DFT results

Q: What does DFT (PBEsol) give for the (001) facet of Ni₈SnAs₂ [P-1] (18.0 Å thin film)?
A: The surface energy is 1.73 J/m².

Task: estimate the hybrid DFT (HSE06) result for the (110) facet of Y₂PtAg [P4/mmm] (5.0 Å thin film) (remark: doubtful: it includes the strain energy of another functional's geometry).
Answer: surface energy 0.97 J/m²

Q: What does DFT (r2SCAN) give for the (100) surface of SrIrCoSi2 [I-4m2] (4.0 Å film)?
A: The surface energy is 1.70 J/m².

Q: What does vdW-DF3-opt1 give for the (110) facet of Mg₃Pd₂In [P4/mmm] (6.6 Å thin film) (remark: doubtful: it includes the strain energy of another functional's geometry)?
A: The surface energy is 1.09 J/m².

Q: What does DFT (r2SCAN) give for the (11-20) facet of ZnIn₄P₄S [R3m] (8.2 Å thin film)?
A: The surface energy is 0.64 J/m².

Q: What does DFT (r2SCAN) give for the (010) facet of La₆PAs₅ [C2/m] (6.5 Å thin film)?
A: The surface energy is 1.29 J/m².

Q: What does DFT (PBEsol) give for the (11-20) facet of KZnP [P6₃/mmc] (4.0 Å thin film)?
A: The surface energy is 0.54 J/m².

Task: estimate the r2SCAN+D3(BJ)-ATM result for the (110) facet of MgSc₃Pd₂ [P4/mmm] (9.5 Å thin film).
Answer: surface energy 1.41 J/m²

Q: What does DFT (r2SCAN) give for the (001) facet of ordered Mg₂In₂.₅Ga₀.₅ [P-1] (13.5 Å thin film)?
A: The surface energy is 0.61 J/m².

Q: What does DFT (PBEsol) give for the (110) facet of WAu [Pm-3m] (4.5 Å thin film)?
A: The surface energy is 1.49 J/m².

Task: estimate the MACE-MPA-0 (machine-learned potential) result for the (010) facet of Mn₃Fe₂Co [Cmm2] (5.9 Å thin film).
Answer: surface energy 2.37 J/m²

Task: estimate the DFT (r2SCAN) result for the (100) facet of Nb₃V₅ [Cmmm] (7.8 Å thin film).
Answer: surface energy 2.48 J/m²

Task: estimate the hybrid DFT (HSE06) result for the (110) facet of TaAu₄ [I4/mmm] (6.2 Å thin film) (remark: doubtful: it includes the strain energy of another functional's geometry).
Answer: surface energy 1.39 J/m²

Task: estimate the TM result for the (110) surface of MoMnIrSi [F-43m] (4.2 Å film) (remark: doubtful: it includes the strain energy of another functional's geometry).
Answer: surface energy 2.74 J/m²

Q: What does hybrid DFT (HSE06) give for the (110) facet of Co₂AgAl₃ [P4/mmm] (6.0 Å thin film) (remark: doubtful: it includes the strain energy of another functional's geometry)?
A: The surface energy is 1.97 J/m².

Q: What does HSE03 give for the (11-20) facet of ordered Hf₂CSi₀.₅Ge₀.₅ [P-6m2] (6.5 Å thin film) (remark: doubtful: it includes the strain energy of another functional's geometry)?
A: The surface energy is 2.29 J/m².

Task: estimate the hybrid DFT (HSE06) result for the (010) facet of ordered Ta₀.₅Nb₀.₅Mo [Cmm2] (4.6 Å thin film) (remark: doubtful: it includes the strain energy of another functional's geometry).
Answer: surface energy 2.83 J/m²

Task: estimate the r2SCAN+D3(BJ) result for the (010) surface of Ga2Si2O7 [P21/c] (9.4 Å film).
Answer: surface energy 1.33 J/m²

Q: What does TM give for the (11-20) facet of MgHf₂C [R-3m] (8.1 Å thin film) (remark: doubtful: it includes the strain energy of another functional's geometry)?
A: The surface energy is 2.40 J/m².

Task: estimate the DFT (r2SCAN) result for the (001) facet of IrAg₂Zn₈ [Immm] (11.4 Å thin film).
Answer: surface energy 1.02 J/m²

Q: What does vdW-DF3-opt2 give for the (100) surface of Mg3ZnO4 [P4/nmm] (6.0 Å film) (remark: doubtful: it includes the strain energy of another functional's geometry)?
A: The surface energy is 2.16 J/m².

Task: estimate the DFT (r2SCAN) result for the (010) surface of Ru2CoNiGe4 [Cm] (3.7 Å film).
Answer: surface energy 1.52 J/m²

Task: estimate the DFT (r2SCAN) result for the (11-20) facet of Ba₂PdAu₆Si [R-3m] (9.9 Å thin film).
Answer: surface energy 0.67 J/m²

Q: What does r2SCAN+SOC give for the (111) facet of Ti₆In₂N [Fm-3m] (19.1 Å thin film) (remark: doubtful: it includes the strain energy of another functional's geometry)?
A: The surface energy is 1.79 J/m².

Task: estimate the DFT (r2SCAN) result for the (100) surface of Fe5Ga [C2/m] (10.4 Å film).
Answer: surface energy 2.45 J/m²

Q: What does HISS+SOC give for the (100) facet of ordered ScSe₀.₈S₀.₂ [I4/m] (8.5 Å thin film) (remark: doubtful: it includes the strain energy of another functional's geometry)?
A: The surface energy is 0.81 J/m².

Task: estimate the HSE12 result for the (110) facet of Zr₂Co₃Si₄ [Cmce] (4.8 Å thin film) (remark: doubtful: it includes the strain energy of another functional's geometry).
Answer: surface energy 2.46 J/m²

Q: What does vdW-DF-C09 give for the (110) facet of Ba₄P₂O [Cmce] (13.0 Å thin film) (remark: doubtful: it includes the strain energy of another functional's geometry)?
A: The surface energy is 0.85 J/m².

Task: estimate the SCC-DFTB (tight binding) result for the (311) facet of face-centered cubic Ag (4.9 Å thin film).
Answer: surface energy 1.16 J/m²
As measured, Ag (Fm-3m) has a mean surface energy of 1.14 J/m² (crystal-vapor).

Task: estimate the vdW-DF-cx result for the (110) facet of NbRhCuIn [F-43m] (11.1 Å thin film) (remark: doubtful: it includes the strain energy of another functional's geometry).
Answer: surface energy 2.02 J/m²

Task: estimate the DFT (LDA) result for the (10-10) facet of Zr₂Co₃Al [P6₃/mmc] (13.1 Å thin film) (remark: doubtful: it includes the strain energy of another functional's geometry).
Answer: surface energy 2.67 J/m²

Q: What does DFT (PBEsol) give for the (010) surface of PtPdSi2 [P21/m] (7.1 Å film)?
A: The surface energy is 1.69 J/m².